Calculated properties

With ωB97M-V//PBE0-D3(BJ), we obtain for gaseous IrF3 an E(BS singlet) − E(triplet) of 34.5 kJ/mol.

Calculations on gaseous MoOF2 with r²SCAN-D4//PBE0-D3(BJ) yield an energy of the broken-symmetry singlet relative to the triplet of 17.6 kJ/mol.

With ωB97M(2)//PBE0-D3(BJ), we obtain for gaseous IrI (remark: spin-orbit coupling is treated only roughly) an E(BS singlet) − E(triplet) of 31.5 kJ/mol.

Calculations on gaseous PtF4 with PBE0-D3(BJ) (remark: spin-orbit coupling is treated only roughly) yield an E(BS singlet) − E(triplet) of 23.6 kJ/mol.

Calculations on gaseous NiCl2(NHMe2) with ωB97M-V//PBE0-D3(BJ) yield an E(BS singlet) − E(triplet) of 42.9 kJ/mol.

Calculations on gaseous PtCl2 with ωB97M-V//PBE0-D3(BJ) (remark: spin-orbit coupling is treated only roughly) yield an E(BS singlet) − E(triplet) of 27.5 kJ/mol.

Calculations on gaseous MoI4 with PBE0-D3(BJ) yield an E(BS singlet) − E(triplet) of 32.7 kJ/mol.

With PBE0-D3(BJ), we obtain for gaseous WCl4 an E(BS singlet) − E(triplet) of 31.6 kJ/mol.

With ωB97M-V//PBE0-D3(BJ), we obtain for gaseous NiCl2(AsH3) an E(BS singlet) − E(triplet) of 41.2 kJ/mol.

With ωB97M-V//PBE0-D3(BJ), we obtain for gaseous CH2 an E(BS singlet) − E(triplet) of 35.9 kJ/mol.

Calculations on gaseous [V(vinyl)4]2 with ωB97M-V//PBE0-D3(BJ) (remark: a ground state's spin is unsure; a species has a lower, rearranged form) yield an E(BS singlet) − E(triplet) of 0.6 kJ/mol.

Calculations on gaseous Ru(dmamp)2 (dmamp: 1-dimethylamino-2-methyl-2-propoxo) with ωB97M-V//PBE0-D3(BJ) yield an E(BS singlet) − E(triplet) of 10.1 kJ/mol.

Calculations on gaseous ZrH2 with PBE0-D3(BJ) (remark: a ground state's spin is unsure) yield an E(BS singlet) − E(triplet) of 15.0 kJ/mol.

With ωB97M(2)//PBE0-D3(BJ), we obtain for gaseous TiH2 an E(BS singlet) − E(triplet) of 37.0 kJ/mol.

Calculations on gaseous [WCl5]2 with ωB97M(2)//PBE0-D3(BJ) (remark: a ground state's spin is unsure) yield an E(BS singlet) − E(triplet) of 0.8 kJ/mol.

With ωB97M-V//PBE0-D3(BJ), we obtain for gaseous [V(CF3)4]2 (remark: a ground state's spin is unsure) an E(BS singlet) − E(triplet) of 0.1 kJ/mol.